Computed values

With PET-OMat-S (machine-learned potential), we obtain for hexagonal Ca3Ag3P2Bi in #174 an energy of formation of -0.6 eV/atom.